Calculated properties

| Crystal | System | Method | Remark | Result |
|---|---|---|---|---|
| amorphous W₃₆Si₁₄N₅₀ with one added Cu atom | starting positions at the largest voids, after relaxation, mean over sites | RPBE on r2SCAN geometries | the same calculation in r2SCAN missed its lab check; a learned potential made the glass; the glass settled further at some sites; single hops understate the barrier to diffusion | barrier of the easiest single hop 0.73 eV; solution energy at the easiest hop's saddle (against bulk Cu) 1.48 eV |
| amorphous W₃₆Si₁₄N₅₀ with one added Ru atom | starting positions at the largest voids, after relaxation, mean over sites | PBEsol on r2SCAN geometries | the same calculation in r2SCAN missed its lab check; a learned potential made the glass; the glass settled further at some sites; single hops understate the barrier to diffusion | barrier of the easiest single hop 1.03 eV; solution energy at the easiest hop's saddle (against bulk Ru) 1.71 eV |
| amorphous Ni₅₀Ta₅₀ with one added Rh atom | starting positions at the largest voids, after relaxation, mean over sites | r2SCAN meta-GGA | this method missed its lab check; a learned potential made the glass; other atoms move most in some hops; single hops understate the barrier to diffusion | barrier of the easiest single hop 1.72 eV |
| amorphous TiSi with one added Si atom | starting positions at the largest voids, after relaxation, mean over sites | r2SCAN meta-GGA | this method missed its lab check; a learned potential made the glass; single hops understate the barrier to diffusion | barrier of the easiest single hop 0.97 eV; solution energy at the easiest hop's saddle (against bulk Si) 1.36 eV |
| amorphous Ta₄N₅ with one added Mg atom | starting positions at the largest voids, after relaxation, mean over sites | r2SCAN meta-GGA | this method missed its lab check; a learned potential made the glass; the glass settled further at some sites; other atoms move most in some hops; single hops understate the barrier to diffusion | barrier of the easiest single hop 1.24 eV; solution energy at the easiest hop's saddle (against bulk Mg) 0.93 eV |
| an extra Al atom in amorphous Cu50Ta50 | relaxed from the largest voids, mean over sites | RPBE on r2SCAN geometries | the same calculation in r2SCAN missed its lab check; a learned potential made the glass; single hops understate the barrier to diffusion | barrier of the easiest single hop 1.01 eV |
| an extra Ir atom in amorphous Ta36Si14N50 | relaxed from the largest voids, mean over sites | PBEsol on r2SCAN geometries | the same calculation in r2SCAN missed its lab check; a learned potential made the glass; the glass settled further at some sites; single hops understate the barrier to diffusion | barrier of the easiest single hop 1.63 eV; solution energy at the easiest hop's saddle (against bulk Ir) 1.82 eV |
| amorphous Ru₅₀Ta₅₀ with one added Cu atom | starting positions at the largest voids, after relaxation, mean over sites | r2SCAN meta-GGA | this method missed its lab check; a learned potential made the glass; single hops understate the barrier to diffusion | barrier of the easiest single hop 1.16 eV |
| amorphous W₃₉Si₂₃N₃₈ with one added Ru atom | starting positions at the largest voids, after relaxation, mean over sites | PBEsol on r2SCAN geometries | the same calculation in r2SCAN missed its lab check; a learned potential made the glass; the electronic state varies in some hops; the glass settled further at some sites; single hops understate the barrier to diffusion | barrier of the easiest single hop 1.90 eV; solution energy at the easiest hop's saddle (against bulk Ru) 1.98 eV |
| amorphous Ta₂N with one added Rh atom | starting positions at the largest voids, after relaxation, mean over sites | RPBE on r2SCAN geometries | the same calculation in r2SCAN missed its lab check; a learned potential made the glass; other atoms move most in some hops; single hops understate the barrier to diffusion | barrier of the easiest single hop 1.55 eV; solution energy at the easiest hop's saddle (against bulk Rh) 0.86 eV |
| an extra Re atom in amorphous Ta4N5 | relaxed from the largest voids, mean over sites | RPBE on r2SCAN geometries | the same calculation in r2SCAN missed its lab check; a learned potential made the glass; the glass settled further at some sites; other atoms move most in some hops; single hops understate the barrier to diffusion | barrier of the easiest single hop 1.37 eV; solution energy at the easiest hop's saddle (against bulk Re) 3.15 eV |
| amorphous Ta₅₀N₃₂O₁₈ with one added Ta atom | starting positions at the largest voids, after relaxation, mean over sites | PBEsol on r2SCAN geometries | the same calculation in r2SCAN missed its lab check; a learned potential made the glass; single hops understate the barrier to diffusion | barrier of the easiest single hop 1.23 eV; solution energy at the easiest hop's saddle (against bulk Ta) 0.83 eV |
| amorphous Cu₅₀Zr₅₀ with one added Mo atom | starting positions at the largest voids, after relaxation, mean over sites | r2SCAN meta-GGA | this method missed its lab check; a learned potential made the glass; single hops understate the barrier to diffusion | barrier of the easiest single hop 0.96 eV |
| amorphous W₂N with one added Y atom | starting positions at the largest voids, after relaxation, mean over sites | RPBE on r2SCAN geometries | the same calculation in r2SCAN missed its lab check; a learned potential made the glass; a lower path may be missing; the glass settled further at some sites; single hops understate the barrier to diffusion | barrier of the easiest single hop 2.22 eV; solution energy at the easiest hop's saddle (against bulk Y) 0.93 eV |
| amorphous TaN with one added P atom | starting positions at the largest voids, after relaxation, mean over sites | r2SCAN meta-GGA | this method missed its lab check; a learned potential made the glass; the glass settled further at some sites; single hops understate the barrier to diffusion | barrier of the easiest single hop 1.72 eV; solution energy at the easiest hop's saddle (against bulk P) 1.93 eV |
| amorphous Ta₇₅Si₂₅ with one added W atom | starting positions at the largest voids, after relaxation, mean over sites | r2SCAN meta-GGA | this method missed its lab check; a learned potential made the glass; single hops understate the barrier to diffusion | barrier of the easiest single hop 1.44 eV; solution energy at the easiest hop's saddle (against bulk W) 2.94 eV |